We ran r2SCAN molecular dynamics on the recoil ejection of F from the surface of fluorinated bixbyite In2O3(111), with 3.4 bridging F per nm² (kick 25° from the outward normal at a random open azimuth to the F atom, which has 2 F-In bonds to the surface and is outermost, 1.78 nm² cell at 0 K, one trajectory after a recoil of 6.572 eV) and found that its out-of-plane kinetic energy of the fluorine atom at 7.82 fs is 4.71 eV, its out-of-plane kinetic energy of the fluorine atom at 15.06 fs is 3.58 eV, its out-of-plane kinetic energy of the fluorine atom at 24.56 fs is 2.37 eV, its out-of-plane kinetic energy of the fluorine atom at 35.47 fs is 1.57 eV, its out-of-plane kinetic energy of the fluorine atom at 49.54 fs is 1.11 eV and its out-of-plane kinetic energy of the fluorine atom at 64.84 fs is 0.90 eV.

When the recoil ejection of F from the surface of AlN(0001), with NH2 on three in four of the top Al atoms and NH3 on the rest, then modified (NH2 replaced by F: 1.0 per nm²) (kick along the outward normal to the F atom, which has 1 F-Al bond to the surface and lies 0.80 Å below the highest atom, 1.00 nm² cell at 0 K, one trajectory after a recoil of 9.106 eV) is calculated with r2SCAN molecular dynamics, the out-of-plane kinetic energy of the fluorine atom at 5.73 fs is 8.03 eV, the out-of-plane kinetic energy of the fluorine atom at 11.92 fs is 6.84 eV, the out-of-plane kinetic energy of the fluorine atom at 17.45 fs is 6.06 eV, the out-of-plane kinetic energy of the fluorine atom at 24.54 fs is 5.26 eV, the out-of-plane kinetic energy of the fluorine atom at 30.85 fs is 4.67 eV and the out-of-plane kinetic energy of the fluorine atom at 38.91 fs is 4.08 eV.